First-principles data

Formula  Theory  Remark  Result
oxygen on Ir(111) at +2% strain  HSE06 (our DFT code, free layers: 2, k points: 12, layers: 4)  -  Ead of O at 1/4 ML coverage -1.88 eV; work function change at 1/4 ML 0.15 eV
oxygen on a monolayer of Ni on Tc on Ru(0001) at -2.5% strain  PET-MAD (a learned potential)  -  Ead of O at 1/4 ML coverage -3.53 eV; O adsorption energy (θ = 1/4 → 1/2 ML) -2.78 eV; ΔE_ads(O, 1/2 → 1 ML) -1.60 eV; O–surface stretching frequency at 1/4 ML 453 cm⁻¹
-4.4%-strained beryllium (0001) surface with adsorbed O atoms  the mean of r2SCAN and BEEF-vdW  the structure didn't stay intact  Ead of O at 1/4 ML coverage -3.56 eV; O adsorption energy (θ = 1/4 → 1/2 ML) -2.82 eV; ΔE_ads(O, 1/2 → 1 ML) 0.322 eV; work function change at 1/4 ML 0.39 eV; O–surface stretching frequency at 1/4 ML 544 cm⁻¹; ΔE for exchanging the top two layers in the presence of oxygen 0.00 eV atom⁻¹
oxygen chemisorbed on a one-atom-thick ruthenium overlayer on copper on the (111) face of silver at -3.5 percent strain  PET-MAD (a learned potential)  -  Ead of O at 1/4 ML coverage -4.53 eV; O adsorption energy (θ = 1/4 → 1/2 ML) -4.00 eV; ΔE_ads(O, 1/2 → 1 ML) -3.13 eV; O–surface stretching frequency at 1/4 ML 479 cm⁻¹
O/Co(1 ML)/Cu/Ni(111)  the mean of r2SCAN and BEEF-vdW  -  Ead of O at 1/4 ML coverage -2.75 eV; O adsorption energy (θ = 1/4 → 1/2 ML) -1.82 eV; ΔE_ads(O, 1/2 → 1 ML) -1.29 eV; O–surface stretching frequency at 1/4 ML 490 cm⁻¹; ΔE for exchanging the top two layers in the presence of oxygen 0.40 eV atom⁻¹
-2%-strained niobium (110) surface with adsorbed O atoms  r2SCAN (VASP, free layers: 2, k points: 12, layers: 4)  -  Ead of O at 1/4 ML coverage -4.85 eV; O adsorption energy (θ = 1/4 → 1/2 ML) -4.66 eV; work function change at 1/4 ML -0.11 eV; O–surface stretching frequency at 1/4 ML 481 cm⁻¹
O_ads on Mo(110) covered with one monolayer of Li  PET-MAD (a learned potential)  -  Ead of O at 1/4 ML coverage -5.92 eV; O adsorption energy (θ = 1/4 → 1/2 ML) -5.59 eV; ΔE_ads(O, 1/2 → 1 ML) -4.56 eV; O–surface stretching frequency at 1/4 ML 357 cm⁻¹
oxygen on a monolayer of Ni on Cu on Ni(111) at +7% strain  the mean of r2SCAN and BEEF-vdW  -  Ead of O at 1/4 ML coverage -2.91 eV; O adsorption energy (θ = 1/4 → 1/2 ML) -2.16 eV; ΔE_ads(O, 1/2 → 1 ML) -0.69 eV; work function change at 1/4 ML 0.67 eV; O–surface stretching frequency at 1/4 ML 425 cm⁻¹; ΔE for exchanging the top two layers in the presence of oxygen 0.36 eV atom⁻¹
+0.5%-strained iron (110) surface with adsorbed O atoms  BEEF-vdW (VASP)  -  Ead of O at 1/4 ML coverage -3.18 eV; O adsorption energy (θ = 1/4 → 1/2 ML) -2.17 eV; ΔE_ads(O, 1/2 → 1 ML) -1.30 eV; work function change at 1/4 ML 0.59 eV; O–surface stretching frequency at 1/4 ML 457 cm⁻¹
-4.8%-strained scandium (0001) surface with adsorbed O atoms  r2SCAN (VASP, free layers: 2, k points: 12, layers: 6)  -  Ead of O at 1/4 ML coverage -6.41 eV; work function change at 1/4 ML -0.11 eV; O–surface stretching frequency at 1/4 ML 368 cm⁻¹
chemisorbed oxygen on Rh/V(110) capped with one monolayer of V (-4.8% strain)  PET-MAD (a learned potential)  -  Ead of O at 1/4 ML coverage -6.31 eV; O adsorption energy (θ = 1/4 → 1/2 ML) -5.58 eV; ΔE_ads(O, 1/2 → 1 ML) -4.10 eV; O–surface stretching frequency at 1/4 ML 547 cm⁻¹
oxygen chemisorbed on a one-atom-thick rhenium overlayer on platinum on the (111) face of gold at +3 percent strain  r2SCAN (VASP, free layers: 2, k points: 12, layers: 4)  -  Ead of O at 1/4 ML coverage -4.42 eV; O adsorption energy (θ = 1/4 → 1/2 ML) -4.56 eV; ΔE_ads(O, 1/2 → 1 ML) -2.07 eV; O–surface stretching frequency at 1/4 ML 384 cm⁻¹
oxygen on a monolayer of Mg on Cd on Mg(0001) at -2.5% strain  PET-MAD (a learned potential)  -  Ead of O at 1/4 ML coverage -5.30 eV; O adsorption energy (θ = 1/4 → 1/2 ML) -5.53 eV; ΔE_ads(O, 1/2 → 1 ML) -5.62 eV; O–surface stretching frequency at 1/4 ML 179 cm⁻¹
oxygen on Re(0001)  HSE06 (VASP, free layers: 2, layers: 6)  -  Ead of O at 1/4 ML coverage -3.74 eV; O adsorption energy (θ = 1/4 → 1/2 ML) -3.57 eV; ΔE_ads(O, 1/2 → 1 ML) -3.07 eV; work function change at 1/4 ML 0.07 eV
O/Ti(0001)  HSE06 (our DFT code, free layers: 2, k points: 12, layers: 4, vacuum ang: 18)  -  Ead of O at 1/4 ML coverage -6.40 eV; O adsorption energy (θ = 1/4 → 1/2 ML) -6.09 eV; work function change at 1/4 ML -0.35 eV
O_ads on Hf(0001) covered with one monolayer of Al  PET-MAD (a learned potential)  -  Ead of O at 1/4 ML coverage -5.61 eV; O adsorption energy (θ = 1/4 → 1/2 ML) -5.76 eV; ΔE_ads(O, 1/2 → 1 ML) -5.99 eV; O–surface stretching frequency at 1/4 ML 247 cm⁻¹